Calculated properties

KInP2S7 in C2, (001) plane strained biaxially by -1.5% / PBEsol / me*: 1.14 m0
GeSiO4 in P21/c, -0.5% uniaxial strain parallel to [010] / PET-OMAD-S (machine-learned potential) / strain-induced change in total energy: 0.155 meV atom⁻¹ / σ_uniaxial (tensile > 0): -1.199 GPa